* hexagonal ruthenium metal (space group P63/mmc), free-standing (11-20) nanofilm (thickness 0.95 nm), 7 atomic layers: DFT-r2SCAN (remark: magnetic here, unlike the bulk, perhaps spuriously) relaxed interlayer spacing (layers 1 and 2 from the top) 1.260 Å, relaxed interlayer spacing (layers 2 and 3 from the top) 1.340 Å, relaxed interlayer spacing (layers 3 and 4 from the top) 1.369 Å
* wz-AlN:Zn,Ti with 16.7% Zn and 16.7% Ti as percentages of all cation sites, (0001) film at +3% biaxial strain, one quasi-random Al32Zn8Ti8N48 cell, single domain: DFT-r2SCAN (remark: not checked against measurements) piezoelectric constant e33 2.48 C/m², piezoelectric constant e31 -0.28 C/m², piezoelectric constant e15 -0.04 C/m², piezoelectric constant e31,f of a clamped film -1.59 C/m²
* LuSi (space group Cmcm), stoichiometric crystal: PBEsol + transition-state theory with r²SCAN vibrations (remark: the same calculation in r2SCAN missed its lab check on diffusion in compounds; a lower path may exist) Arrhenius activation energy at 300 °C of the net-transport (not tracer) diffusivity of Lu (along b) 5.19 eV, log10 of the net-transport (not tracer) diffusivity of Lu in cm²/s at 100 °C (along b) -69.6, log10 of the net-transport (not tracer) diffusivity of Lu in cm²/s at 300 °C (along b) -45.1, log10 of the net-transport (not tracer) diffusivity of Lu in cm²/s at 400 °C (along b) -38.3
* amorphous phase of In-Ga-Zn-O with 5:1:3 cation stoichiometry, Zn atom (bonded to 4 O; 2.29 Å from the defect) at interstitial H (charge +1; as a hydroxyl; nearest metals Zn at 2.3 Å, In at 2.6 Å, In at 2.7 Å, In at 2.7 Å and Zn at 3.0 Å): DFT-r2SCAN (remark: not checked against measurements; a learned potential made the glass; without the cell's charged background, about 0.2 eV higher per unit of positive charge; with the core hole its sign may differ) initial-state Zn 1s binding-energy shift (relative to its element's mean in the defect-free film) 0.33 eV, initial-state Zn 1s binding-energy shift (relative to the same atom without the defect) 0.33 eV
* single Pt atom on suspended single-layer 1T-SnS2 with one V_S in the top face: r²SCAN+rVV10 (remark: not checked against measurements; from below, a trap on the path costs more to leave) barrier to pass through the sheet from where it lands (from above) 1.80 eV, barrier to pass through the sheet from where it lands (from below) 1.36 eV
* gas-phase reaction CHCF → CHC + F: a collision-limit estimate on CCSD(T)//PBE0-D3(BJ) with Lindemann falloff (remark: not checked against measurements) log10 of an upper bound on the rate constant in s⁻¹ (300 °C, in 100 Pa of N2) -34.8
* bare Mo(110), TaCl5 adsorbed on a full inhibitor layer of aniline (bound by aniline → C6H6N* + ½ H2; 2.6 per nm²), 1.54 nm² cell: r²SCAN+rVV10 (remark: not checked against measurements) molecular adsorption energy (negative if bound) -1.09 eV
* Ir(100) with one Ir atom 1.8 Å below the surface replaced by W: rev-vdW-DF2 (remark: the real surface reconstructs, unlike this one) height of W above the clean surface's top atoms -1.75 Å, displacement of W from the lattice site 0.08 Å, distance from W to the nearest Ir 2.61 Å, Bader charge of W 1.25 e, largest displacement of a host atom 0.02 Å
* amorphous HfO2 with 6.7 OH/nm², reaction O-H* + Hf(NMe2)4 → O-Hf(NMe2)3* + HNMe2 (Hf(NMe2)4 = tetrakis(dimethylamido)hafnium) at a full inhibitor layer of hexamethyldisilazane (bound by SiMe3(NHSiMe3) + H* → SiC3H9* + SiC3H11N; 2.5 per nm²), less one molecule per cell,, 1.19 nm² cell: r²SCAN+rVV10 (remark: not checked against measurements; from a constrained structure, not a true saddle; one patch of a glass that a learned potential made; the top may be a constrained point on the way into the layer) transition-state energy (relative to the separated reactants) -0.90 eV, shift of the transition-state energy by the inhibitor (inhibited less uninhibited surface, each at its best site) 1.15 eV
* Zr(NMe2)4 adsorbed on hydroxylated anatase TiO2(001), with 4.7 terminal OH per nm², coverage 0.78 per nm², intact: HSE06-D3//r²SCAN+rVV10 (remark: not checked against measurements; the real surface's reconstruction is left out; at best metastable, as a reacted form is lower in r2SCAN+rVV10) adsorption energy (negative if bound) -2.11 eV
* amorphous Al2O3 with 7.2 OH per nm², MoCl5 adsorbed on a full inhibitor layer of bis(dimethylamino)dimethylsilane (bound by SiMe2(NMe2)2 + H* → SiC4H12N* + C2H7N; 1.8 per nm²), 1.11 nm² cell: HSE06-D3(BJ)//r²SCAN+rVV10 (remark: not checked against measurements; it binds more strongly between the inhibitors; one patch of a glass that a learned potential made; the slab has a lower form) molecular adsorption energy (negative if bound) -0.66 eV
* gaseous RuF3(OH)⁺, doublet, cation of: trifluoro(hydroxo)ruthenium: PBE0-D3(BJ)//ωB97X-D3(BJ) electronic energy of the quartet relative to the doublet 0.23 eV